Ag$_{2}$GaAlO$_{4}$ (P$\bar{3}$m1), point defect $\mathrm{Co_{Ga}}$, reservoirs: phases into which the host would decompose by r2SCAN with HSE06 band edges (remark: further charges may be stable) => charge-state 0 formation energy (E$_{F}$ at the VB maximum) -0.07 eV, charge-state -1 formation energy (E$_{F}$ at the VB maximum) 2.67 eV
(10$\bar{1}$2)-oriented 6H hexagonal perovskite Ba$_{3}$Cr$_{2}$MoO$_{9}$ surface, Ba (out of BaO$_{2}$) termination above half a layer of Ba, 2 O (out of BaO$_{2}$) and Cr, from the bulk band edges by r2SCAN+U => EA 1.98 eV
Sr$_{2}$BN$_{2}$F (Pnma), point defect $\mathrm{O_{F}}$ by r2SCAN with HSE06 band edges (remark: further charges may be stable) => zero-phonon transition energy for electron capture by the q = 0 defect 3.13 eV, Franck–Condon relaxation energy on electron trapping by the 0 charge state 0.61 eV, average phonon energy ⟨ħω⟩ for electron trapping at a defect of charge 0 51 meV, lower bound on the Huang–Rhys factor S for electron capture in charge state 0 11.9, classical NMP barrier (e⁻ capture, initial charge state 0) 2.61 eV, emission maximum assuming radiative electron capture by a center of charge 0 2.52 eV
SrCu$_{2}$O$_{2}$ (I4$_{1}$/amd), point defect $\mathrm{Mg_{Cu}}$ by r2SCAN with HSE06 band edges (remark: further charges may be stable) => (+/-) defect level above the top of the valence band 2.59 eV, (+/-) defect level below the bottom of the conduction band 0.60 eV
Hg$_{3}$Se$_{2}$Cl$_{2}$ (I2$_{1}$3), point defect $\mathrm{Se_{Hg}}$ by r2SCAN+rVV10 with HSE06 band edges (remark: further charges may be stable) => number of singly occupied orbitals in the +2 charge state 0.00, number of singly occupied orbitals in the +1 charge state 1, number of singly occupied orbitals in the 0 charge state 0.00, number of singly occupied orbitals in the -2 charge state 0.00
(110)-oriented Tl$_{5}$Te$_{2}$Cl surface (I4/mcm), half a layer of Tl$_{4}$Te$_{2}$ termination above 2 Tl, from the bulk band edges by r2SCAN+rVV10 => EA 4.04 eV
Sr$_{3}$Cu$_{2}$O$_{4}$I$_{2}$ (I4/mmm) by r2SCAN+rVV10 => shortest Cu–O bond length 1.98 Å, shortest Sr–O bond length 2.57 Å, shortest Sr–I bond length 3.31 Å
(101)-oriented Cu$_{2}$InGaS$_{4}$ surface (I$\bar{4}$), S termination above In, S and Ga, from the bulk band edges by HSE06 => EA 4.25 eV
(100)-oriented Zn$_{2}$HfO$_{4}$ surface (C2/m), Zn termination above O, from the bulk band edges by HSE06 => EA 2.58 eV
BaAu$_{2}$SnS$_{4}$ (C222$_{1}$), point defect $\mathrm{N_{S}}$, 8c site at fractional coordinates (0.22, 0.32, 0.01), growth optimized for forming this defect by r2SCAN+rVV10 with HSE06 band edges (remark: further charges may be stable) => charge-state 0 formation energy (E$_{F}$ at the VB maximum) 3.93 eV, charge-state -1 formation energy (E$_{F}$ at the VB maximum) 4.18 eV
MgCd$_{3}$O$_{4}$ (P$\bar{4}$3m), point defect $\mathrm{V_{Cd}}$ by r2SCAN with HSE06 band edges => (-/2-) defect level above the top of the valence band 1.59 eV, (-/2-) defect level below the bottom of the conduction band 0.24 eV
Hf$_{2}$ON$_{2}$ (P1), point defect $\mathrm{V_{N}}$, Wyckoff position 1a (0.74, 0.49, 0.95) by r2SCAN with HSE06 band edges => number of singly occupied orbitals in the +3 charge state 0.00, number of singly occupied orbitals in the +2 charge state 1, number of singly occupied orbitals in the +1 charge state 0.00, number of singly occupied orbitals in the 0 charge state 1
Si2Se3S (Cm), N on S's site by r2SCAN+rVV10 with HSE06 band edges (remark: further charges may be stable) => zero-phonon transition energy for electron capture by the q = 0 defect 1.63 eV, Franck–Condon relaxation energy on electron trapping by the 0 charge state 0.71 eV, average phonon energy ⟨ħω⟩ for electron trapping at a defect of charge 0 49 meV, lower bound on the Huang–Rhys factor S for electron capture in charge state 0 14.5, classical NMP barrier (e⁻ capture, initial charge state 0) 0.29 eV, emission maximum assuming radiative electron capture by a center of charge 0 0.91 eV
KB5O7(OH)2·H2O (P21/c), (100) surface, ending in H over O2H, from the bulk band edges by HSE06 => ionization potential 8.20 eV
CdZn2S3 (Cc), interstitial S by r2SCAN with HSE06 band edges => number of singly occupied orbitals in the +1 charge state 1, number of singly occupied orbitals in the 0 charge state 0.00
(31$\bar{1}$)-oriented Al$_{2}$(SO$_{4}$)(OH)$_{3}$Cl·6H$_{2}$O surface (C2/c), H (out of O$_{2}$H$_{3}$) termination above 2 H, half a layer of O, H, O$_{2}$H$_{2}$ (out of O$_{2}$H$_{3}$) and OH, from the bulk band edges by r2SCAN+rVV10 => ionization potential 7.77 eV